{"formula": "TiO(C6H4NO2)(OH)3²⁻ ion in water solution", "case": "distorted octahedral, singlet, ligand bound by 1 carboxyl O and 1 ring N; ligand, in any protonation state: picolinate", "xc": "ωB97M-V/SMD//B3LYP-D4 with no outer waters", "HOMO energy [eV]": -9.644, "LUMO energy (may be a diffuse state) [eV]": 0.566, "continuum solvation energy [kJ/mol]": -893.7, "dipole moment (about the center of mass) [D]": 17.97}
{"formula": "aqueous [Co(C3H4N2)(OH)(H2O)4]²⁺", "case": "octahedral, singlet, ligand bound by 1 ring N, protonated at ring N; ligand, in any protonation state: imidazole", "xc": "ωB97M-V/SMD//B3LYP-D4 with no outer waters", "HOMO energy [eV]": -9.572, "LUMO energy (may be a diffuse state) [eV]": -0.448, "continuum solvation energy [kJ/mol]": -870.3, "dipole moment (about the center of mass) [D]": 3.41}
{"formula": "[MoO(SO4)(OH)(H2O)3] dissolved in water", "case": "distorted octahedral, doublet, ligand bound by 1 sulfuryl O; ligand, in any protonation state: sulfate", "xc": "ωB97M-V/SMD//B3LYP-D4 with no outer waters", "HOMO energy [eV]": -9.394, "LUMO energy (may be a diffuse state) [eV]": -0.583, "continuum solvation energy [kJ/mol]": -303.4, "dipole moment [D]": 25.56}
{"formula": "[In(C3H4N2)3(H2O)3]³⁺ in aqueous solution", "case": "octahedral, singlet, ligand bound by 3 ring N, protonated at ring N ×3; ligand, in any protonation state: imidazole", "xc": "ωB97M-V/SMD//B3LYP-D4 with no outer waters", "HOMO energy [eV]": -9.568, "LUMO energy (may be a diffuse state) [eV]": 0.161, "continuum solvation energy [kJ/mol]": -1496.3, "dipole moment (about the center of mass) [D]": 10.01}